Calculated properties

The neutral V_Sr defect (8-fold site) in Sr2Ti2O5 in P4/mmm (36 atoms per supercell) was studied in r2SCAN meta-GGA, where its average DOS within approximately ±0.4 eV of the Fermi level equals 0.355 states/eV per atom. Pt2CuGa3 in R-3c was studied in MGGAC, where its average DOS within approximately ±0.4 eV of the Fermi level equals 0.332 states/eV per atom. The neutral V_Au defect in Co2AuS4 in I41/amd (28 atoms per supercell) was studied in r2SCAN+rVV10, where its average DOS within approximately ±0.4 eV of the Fermi level equals 0.505 states/eV per atom. The neutral V_Y defect (site 1 of 2) in Y6ZnSe5 in C2/m (36 atoms per supercell) was studied in EV93, where its average DOS within approximately ±0.4 eV of the Fermi level equals 0.382 states/eV per atom. Within SG4, a neutral Ru vacancy (next to 8 Ru, 2 Ta and 2 Ti) in TiTaRu6 in P4/mmm (32-atom cell) is found to have an average DOS within approximately ±0.4 eV of the Fermi level of 1.145 states/eV per atom. Within r2SCAN meta-GGA, the neutral V_Mg defect in Mg2LaCo9 in C2/m (36 atoms per supercell) is found to have an average DOS within approximately ±0.4 eV of the Fermi level of 0.844 states/eV per atom, a DOS spin polarization near EF of -63.79 %, a total magnetic moment per cell of 42.64 μB and a largest single-site spin moment (m_max) of 1.884 μB. Within DFT (PBEsol), KNaLi2Ti2Cr2Se8 in C2/m is found to have an average DOS within approximately ±0.4 eV of the Fermi level of 0.429 states/eV per atom, a DOS spin polarization near EF of 64.42 %, a largest single-site spin moment (m_max) of 2.879 μB and an enthalpy of mixing ΔH_mix from the P2/m end members NaLiTiCrSe4 and KLiTiCrSe4 of 4.836 meV atom⁻¹. Within DFT (PBEsol), Sc substituting for Ti (next to 4 Co, 4 Ru and 6 Ti) in Ti3RuCoCu in P4mm (1 in 12) is found to have an average DOS within approximately ±0.4 eV of the Fermi level of 0.909 states/eV per atom. TaTiV3W in R3m was studied in vdW-DF2, where its average DOS within approximately ±0.4 eV of the Fermi level equals 1.269 states/eV per atom. Within r2SCAN meta-GGA, the neutral V_Sr defect in BaSr2Ag6 in P6/mmm (27 atoms per supercell) is found to have an average DOS within approximately ±0.4 eV of the Fermi level of 0.355 states/eV per atom. Within DFT (PBEsol), Co substituting for Ru in Ta2RuPt in I4/mmm (1 in 8) is found to have an average DOS within approximately ±0.4 eV of the Fermi level of 0.729 states/eV per atom. Within DFT (PBEsol), the neutral V_Ge defect (next to 2 Ge) in La3PdGe3 in Imm2 (35 atoms per supercell) is found to have an average DOS within approximately ±0.4 eV of the Fermi level of 0.813 states/eV per atom. Within mTASK, the neutral V_N defect (site 4 of 4) in Ga2AlN2As in Pm (24 atoms per supercell) is found to have an average DOS within approximately ±0.4 eV of the Fermi level of 0.090 states/eV per atom. TiCo2Al5 in I4/mmm was studied in DFT (PBEsol), where its average DOS within approximately ±0.4 eV of the Fermi level equals 0.494 states/eV per atom. Ti5Si in Cmmm was studied in SCAN+rVV10, where its average DOS within approximately ±0.4 eV of the Fermi level equals 1.178 states/eV per atom. Within DFT (PBEsol), Ni substituting for Pt (11-fold site) in HfPt5Al in P4/mmm (1 in 20) is found to have an average DOS within approximately ±0.4 eV of the Fermi level of 0.390 states/eV per atom. Within r2SCAN meta-GGA, AuAg15In4 in P4/mmm is found to have an average DOS within approximately ±0.4 eV of the Fermi level of 0.290 states/eV per atom. The neutral V_Al defect (next to 10 Al and 1 Ni) in RuNiAl12 in Amm2 (42 atoms per supercell) was studied in r2SCAN meta-GGA, where its average DOS within approximately ±0.4 eV of the Fermi level equals 0.343 states/eV per atom. Ba3Sc2O7 in I4/mmm was studied in AM05 (remark: doubtful: a missing or small moment may come from starting with too little spin, or none), where its average DOS within approximately ±0.4 eV of the Fermi level equals 0.937 states/eV per atom. Within DFT (PBEsol), a neutral S vacancy (site 7 of 8) in a sheet of SnTiNb2S8 (36-atom cell) is found to have an average DOS within approximately ±0.4 eV of the Fermi level of 0.320 states/eV per atom. Fr2WOCl5 in I4mm was studied in r2SCAN meta-GGA, where its average DOS within approximately ±0.4 eV of the Fermi level equals 0.297 states/eV per atom. Within r2SCAN meta-GGA, GdPd2Si in Pnma is found to have an average DOS within approximately ±0.4 eV of the Fermi level of 0.397 states/eV per atom, a DOS spin polarization near EF of 10.67 % and a largest single-site spin moment (m_max) of 7.121 μB. The Pt_Ni defect (next to 2 In, 6 Ni and 3 Sb) in Ni6In2SnSb in P-6m2 (substitution level 1/24) was studied in vdW-DF-cx, where its average DOS within approximately ±0.4 eV of the Fermi level equals 0.622 states/eV per atom. Within r2SCAN meta-GGA, a neutral O vacancy (site 6 of 8) in HfNbTi2O8 in Pmm2 (24-atom cell) is found to have an average DOS within approximately ±0.4 eV of the Fermi level of 0.403 states/eV per atom.